| crystal | space group | case | method | remark | result |
|---|---|---|---|---|---|
| α-cristobalite SiO2(101) with 4.9 single silanols per nm² | - | band of the O-H stretch of hydrogen-bonded OH bonded to Si (one mode per cell) at the reacting site before the step O-Ru(EtCp)* + N2H4 → O-Ru(NHNH2)* + EtCpH (earlier: Ru(EtCp)(dmpd) binds at O-H and loses dmpd as Hdmpd; dmpd = 2,4-dimethylpentadienyl), 1.6 nm² cell | rev-vdW-DF2 | not checked against measurements | IR intensity per cell with the field normal to the surface 24 km/mol |
| vitreous Zn2SiO4 | - | reaction Zn-O + H2 → Zn-H + H-O of one molecule with one Zn-O bond, one representative site: d(Zn–O) = 2.07 Å, attacked Zn neighbors 5 O, leaving O neighbors 1 Si + 3 Zn, ∠Zn–O–X = 96°, 117°, 121° from this bond | r2SCAN+rVV10 | a learned potential made the glass | zero-point energy correction to the pre-reaction complex energy (relative to the free gas and the empty glass) 0.18 eV |
| RhCl(PF3)2 adsorbed on the Rh(100) surface | - | - | detailed balance with unit sticking on r2SCAN+rVV10//rev-vdW-DF2 | the same calculation in rev-vdW-DF2 missed its lab check on binding energies; a bond is so stretched that an adsorbate may be little more than its pieces; some starts fell apart, so it may be short-lived | log10 k_des (s⁻¹) at 200 °C -30.5; log10 k_des (s⁻¹) at 300 °C -22.2; log10 k_des (s⁻¹) at 400 °C -16.4 |
| bare (0001) β-Si3N4 | - | Si atom (in H2ISi; bonded to 2 H and I, and to N of the surface) of reacted SiH2I2 (split into H2ISi (on N and Si) and I (on Si)), adsorbed at a surface density of 0.67 × 10¹⁴ per cm² | PBEsol ΔSCF on r2SCAN+rVV10 geometries | its lab check passed, but had no case like this; the surface is metastable, as it has a lower form; other products may be lower | binding energy Eb of the silicon 2p3/2 level with respect to the vacuum level of the surface without adsorbates (calibrated to one measured line) 107.18 eV; Si 2p3/2 core-level shift with respect to the substrate line 0.45 eV |
| InAl7N8 | Cm | Mn(i) center, ordered alloy, chemical potentials referenced to the elemental phases | HSE06 hybrid DFT | a lower state may be missing; a hybrid suits this metal reservoir poorly; not checked against measurements | formation energy with the Fermi level at midgap 3.41 eV; stable charge state q at midgap EF 2 e; charge-state +3 formation energy (EF at the VB maximum) -1.45 eV; charge-state +2 formation energy (EF at the VB maximum) -1.13 eV; charge-state 0 formation energy (EF at the VB maximum) 5.90 eV |
| amorphous HfO2 with 6.7 OH per nm², then modified (added HCl: 0.8 per nm²) | - | recoil ejection of Cl from the surface, kick along the outward normal to the Cl atom, which has 1 Cl-Hf bond to the surface and lies 1.27 Å below the highest atom, 1.19 nm² cell at 0 K, one trajectory after a recoil of 6.928 eV | r2SCAN molecular dynamics | a learned potential made the glass | maximum restoring force on the Cl atom 1.34 eV/Å; chlorine height increase Δh at peak force 0.79 Å; exit angle relative to the surface normal as the chlorine breaks free 10 degrees; parallel kinetic energy E∥ of Cl on clearing the surface 0.11 eV; kinetic energy of the substrate when Cl clears the surface 0.32 eV; maximum substrate atom displacement at the moment of Cl escape 1.35 Å |
| formation of the [Sc(C6H5O7)(OH)(H2O)3]⁻ anion by H⁺ release from aqueous [Sc(C6H5O7)(H2O)4] | - | ligand, in any protonation state: citrate | PBE0-D3(BJ)/SMD//B3LYP-D4 with 12 explicit outer waters | the same calculation in ωB97M-V/SMD missed its lab check; the method's mean absolute error on like measurements is 2.2 log units | ionisation constant pKa at 25 °C 8.0 |
| CH3C(CH2)CH3_ads → CH3C(CH2)CH2_ads + H_ads on aluminum-terminated Ni2Al3(10-11) | - | - | r2SCAN+rVV10//rev-vdW-DF2 | not checked against measurements | reaction energy E_rxn, non-interacting separate adsorbates -0.09 eV |
| fivefold site on the (01-12) surface of GaF3 | - | ligand transfer F* + AlCl3 → Cl* + AlFCl2, which hands Cl to a top Ga atom (originally bonded to 5 F), simulation cell with a 2.01 nm² cross-section parallel to the surface | ωB97M-V//r2SCAN+rVV10 | not checked against measurements; the ligand ends on another atom | ΔE from the most strongly bound state found to the isolated products 2.59 eV |
| amorphous-phase InGaZnO4 | - | O atom (bonded to 2 In and 2 Zn; 3.04 Å from the defect) at an O vacancy holding one H (charge -1; as H on metal; the missing O was bonded to 3 In and 1 Zn; nearest metals In at 1.7 Å, Zn at 1.7 Å, In at 2.1 Å, In at 2.5 Å and Ga at 3.6 Å) | HSE06 on r2SCAN geometries | such values missed their lab check; a learned potential made the glass; it may ionize in a larger cell; metals trap two of the electrons, and in HSE06 such forms are almost never as stable as charge +1 | nuclear quadrupole coupling constant C_Q of ¹⁷O 3.22 MHz |
| gaseous Pt(OH)(Me-amd) | - | name: (N,N'-dimethylacetamidinato)(hydroxo)platinum | B2GP-PLYP-D3(BJ)//ωB97X-D3(BJ) | not checked against measurements | first vertical ionization energy 7.92 eV; adiabatic IP 7.58 eV; EA_v 0.07 eV; adiabatic electron affinity (anion optimises to a rearranged structure) 1.68 eV; VDE of the anion after isomerisation 2.94 eV |
| GaSb (F-43m) with Sn on 3.12% of the Sb sites (5.5×10²⁰ cm⁻³) | - | periodic array of neutral dopants, at the undoped r2SCAN+rVV10 lattice, no spin-orbit coupling | LAK on r2SCAN geometries | not checked against measurements | band velocity at the Fermi surface normalized to the undoped band's (corrected for the dopant array's band folding) 1.01; fraction of spectral weight remaining in the unfolded band at the Fermi surface (FS) 92 %; contribution of tin orbitals to the band on the Fermi surface (FS) 5.1 %; site-projected band weight at the Fermi surface (replaced atom, before doping) 2.4 % |
| gaseous NbF5(NHMe2) | - | name: (dimethylamine)pentafluoroniobium | ωB97X-D3(BJ) | - | zero point energy (ZPE) 2.954 eV |
| initially bare Pd(111), after adsorbing 5.1 Cl per nm² | - | reaction HCl(g) → Cl(surface) + 1/2 H2(g), 0.79 nm² cell | rev-vdW-DF2//r2SCAN+rVV10 | r2SCAN+rVV10 missed its lab check; its electronic state is in doubt; r2SCAN+rVV10's magnetism here may be an artefact | mean reaction energy between zero coverage and this coverage -0.92 eV |
| HfZrO4 | Pc | La(Hf)-W(Hf) associate, polar orthorhombic phase, Hf and Zr in alternate (001) planes, charge -2, spin 3/2, about C1 symmetry, nucleus: W with 6 O at 2.07 to 2.19 Å, part of the defect and with the most spin | DD-PBE0 on HSE06 geometries | transition-metal guests' couplings missed their lab check; much of the isotropic part may be the PAW potential's error; the PAW potential made test molecules' isotropic parts too large; the orbital term is left out, and may be large; the isotropic part lacks core polarization | isotropic hyperfine parameter a for ¹⁸³W -149 MHz |
| bixbyite In2O3 | Ia-3 | N(O)-Zn(In) associate, charge +1, spin 1/2, on the In site with 6 O at a mean 2.19 Å, about C1 symmetry, nucleus: In with 5 O at 2.16 to 2.20 Å and 1 N at 2.27 Å, 2.27 Å from the atom with the most spin | DD-PBE0 on HSE06 geometries | the isotropic part lacks core polarization | A_iso(¹¹⁵In) -107 MHz; anisotropic ¹¹⁵In hyperfine interaction constant b (A∥ = a + 2b) 3.84 MHz |
| α-GaN | - | In(Ga)-Li(Ga) associate, charge 0, spin 1, about C1 symmetry, nucleus: In with 4 N at 2.09 to 2.12 Å, part of the defect, 3.81 Å from the atom with the most spin | PBEsol on HSE06 geometries | the isotropic part lacks core polarization | A_iso(¹¹⁵In) -23.6 MHz; anisotropic ¹¹⁵In hyperfine interaction constant b (A∥ = a + 2b) 3.50 MHz |
| gaseous ScCl2(OtBu) | - | name: (tert-butoxo)dichloroscandium | binary-encounter-Bethe (BEB) theory on Hartree-Fock orbitals with an ωB97M-V threshold | not checked against measurements | maximum total electron-impact ionization cross section 20.7 Å²; peak position of the electron-impact ionization cross section 76 eV |
| amorphous indium gallium zinc oxide with an atomic ratio of In:Ga:Zn = 1:1:2 | - | O atom (bonded to 2 In and 2 Zn; 3.31 Å from the defect) at interstitial H (charge -1; as a hydroxyl; nearest metals Zn at 2.5 Å, Zn at 2.5 Å, Zn at 2.7 Å, Ga at 2.8 Å and In at 3.1 Å) | r2SCAN meta-GGA | not checked against measurements; a learned potential made the glass; it may ionize in a larger cell; metals trap two of the electrons, and in HSE06 such forms are almost never as stable as charge +1; includes a lasting rearrangement of the glass; without the cell's charged background, about 0.2 eV higher per unit of positive charge; with the core hole its sign may differ | O 1s XPS binding energy shift (initial-state approximation) referenced to the mean of all O sites in the defect-free film 0.00 eV; initial-state chemical shift of the O 1s XPS binding energy from the same atom's defect-free value -0.03 eV |
| diffusive transport of carbon along the Σ5[001](310) symmetric tilt GB in tungsten (bcc) | - | - | r2SCAN meta-GGA | this method missed its lab check | segregation energy relative to the most stable site in bulk W (negative = favourable) -2.88 eV |
| a shorted capacitor of polar (Pca21) Hf0.5Zr0.5O2 (111) between Ru(0001) electrodes | - | 6 cation planes thick, ordered alloy, hcp Ru strained to fit the film, abrupt single-domain model, polarization counted from cubic fluorite, with Pt in place of the metal of the electrode's first plane at its top interface, polarized away from the top interface | LDA on r2SCAN+rVV10 geometries | not checked against measurements | shift of the top interface's electron barrier from the unmodified interface's 0.48 eV |
| amorphous oxide of Ga and Zn in the atomic ratio 1:5 | - | Zn atom (bonded to 4 O; 3.96 Å from the defect) at an O vacancy with one H 2.5 Å away (charge -1; as H on metal; the missing O was bonded to 1 Ga and 3 Zn; the metals nearest to the vacant site are Ga at 1.6 Å, Zn at 1.6 Å, Zn at 1.7 Å, Zn at 2.5 Å and Ga at 3.2 Å) | r2SCAN meta-GGA | such values missed their lab check; a learned potential made the glass; metals trap two of the electrons, and in HSE06 such forms are almost never as stable as charge +1 | nuclear quadrupole coupling constant C_Q of ⁶⁷Zn -13.2 MHz; asymmetry parameter η of the electric field gradient tensor 0.41 |
| amorphous oxide of In and Ga in the atomic ratio 1:1 | - | O atom (bonded to 2 In and 2 Ga; 3.42 Å from the defect) at interstitial H (charge +1; as a hydroxyl; nearest metals In at 2.4 Å, Ga at 2.4 Å, Ga at 2.5 Å, In at 2.6 Å and In at 3.8 Å) | r2SCAN meta-GGA | not checked against measurements; a learned potential made the glass; without the cell's charged background, about 0.2 eV higher per unit of positive charge; with the core hole its sign may differ | O 1s XPS binding energy shift (initial-state approximation) referenced to the mean of all O sites in the defect-free film 0.21 eV; initial-state chemical shift of the O 1s XPS binding energy from the same atom's defect-free value 0.03 eV |
| bimolecular gas-phase exchange RuCl2(CO)3 + Al(CH3)3 → Ru(CH3)Cl(CO)3 + Al(CH3)2Cl | - | - | PW6B95-D3(BJ)//ωB97X-D3(BJ) (ωB97X-V for some structures) | not checked against measurements | TS enthalpy at 298 K relative to separated reactants (singlet pathway, step 2 of 2) -90.2 kJ/mol |
| Al2O3 on Si(001) | - | Al atom (bonded to 5 O at 1.86 to 1.98 Å; 1.8 Å from the defect's centre; 4.8 Å into the amorphous Al2O3 from the interface) at an O vacancy (charge 0; 4.3 Å into the amorphous Al2O3 from the interface) in a stack | HSE06 ΔSCF | atoms' shifts narrowly missed their lab check; one small model of the interface; the frozen core made Al's shifts 12% off in test molecules | ΔEB(Al 2p) relative to the same atom in the defect-free system -0.12 eV |
| an adatom of Ni on free-standing monolayer WS2 (2H) under 2% biaxial tension | - | - | r2SCAN+rVV10 | - | most stable charge state for EF at midgap 0.00 e |
| amorphous oxide of Ga and Zn in the atomic ratio 2:1 | - | O atom (bonded to 2 Ga; 3.75 Å from the defect) at an O vacancy (charge 0; the missing O was bonded to 2 Ga and 1 Zn; nearest metals Ga at 1.4 Å, Ga at 1.7 Å, Zn at 2.3 Å, Ga at 3.1 Å and Ga at 3.1 Å) | r2SCAN meta-GGA | not checked against measurements; a learned potential made the glass; with the core hole its sign may differ | O 1s XPS binding energy shift (initial-state approximation) referenced to the mean of all O sites in the defect-free film 0.16 eV; initial-state chemical shift of the O 1s XPS binding energy from the same atom's defect-free value 0.14 eV |
| Zr(N(CH3)2)4(g) + CH3(g) → Zr(CH3NCH2)(N(CH3)2)3(g) + CH4(g) | - | - | transition-state theory with Eckart tunneling on PW6B95-D3(BJ)//ωB97X-D3(BJ) | not checked against measurements | common logarithm of the high-pressure limiting rate coefficient in cm³ molecule⁻¹ s⁻¹ at 100 °C -15.2; common logarithm of the high-pressure limiting rate coefficient in cm³ molecule⁻¹ s⁻¹ at 200 °C -14.8; common logarithm of the high-pressure limiting rate coefficient in cm³ molecule⁻¹ s⁻¹ at 300 °C -14.4; common logarithm of the high-pressure limiting rate coefficient in cm³ molecule⁻¹ s⁻¹ at 400 °C -14.1 |
| hydroxylated wurtzite ZnO(0001), with 5.6 bridging OH per nm² | - | adsorbed product of the step O-H* + InMe2(dmp) → O-InMe(dmp)* + CH4 (dmp = 3-dimethylaminopropyl), coverage 0.92 per nm² | r2SCAN on r2SCAN+rVV10 geometries | the slab has an unscreened polarization field; the product may have lower forms | vacuum level (VL) shift due to the adsorbate, referenced to the adsorbate-free surface 0.69 eV |
| Pb2ZrTiO6 | R3m | Cr(Pb) center, 3a site, 9-fold coordinated by O, average neighbour distance 2.77 Å, with elemental reservoirs | r2SCAN with HSE06 band edges | a lower state may be missing; not checked against measurements | formation energy with the Fermi level at midgap -0.46 eV; stable charge state q at midgap EF 1 e |
| SiH4* dissociation to SiH3* + H* on the Ru/Si termination of CsCl-type RuSi(110), Cl-precovered at 8.2 nm⁻² | - | 0.97 nm² of surface per periodic cell | rev-vdW-DF2 | this method missed its lab check on clean surfaces' barriers; the surface itself rearranges; the layer rearranges into a lower form than its reference; the layer has a lower arrangement that the search missed; the layer rearranges into a higher form than its reference, and a lower one may exist; the search may have missed a lower arrangement of the layer | reverse reaction barrier with respect to separately adsorbed products 0.27 eV |
| CH3CH2CHC* → CH3CHCHC* + H* on Al/Cu-terminated η2-CuAl(001) (axes b < c < a) | - | - | r2SCAN+rVV10//rev-vdW-DF2 | not checked against measurements | reaction energy E_rxn, non-interacting separate adsorbates 0.26 eV |